| Formula | Space group | Theory | Result |
|---|---|---|---|
| Ba₂B₂O₅ | P2₁/c | r2SCAN meta-GGA | atomic volume 15.9 Å3/atom |
| (001) BaRh₂B₂ surface | I4/mmm | r2SCAN meta-GGA | r2SCAN-calculated hydrogen adsorption energy ΔE_H -0.90 eV; r2SCAN-calculated sulfur adsorption energy ΔE_S -2.20 eV; E_ads(H) − E_ads(S) (r2SCAN) 1.30 eV |
| RuAsTe | P21/c | a search for surface states (r²SCAN) | computed extension of empty surface states into the gap from the conduction band edge 0.72 eV; computed energy by which filled surface states extend into the bandgap 0.00 eV; computed total in-gap energy width of surface states 0.72 eV |
| Hf₅Sn₂N₃ | R-3m | r2SCAN meta-GGA | magnetic moment 0.00 μB/atom |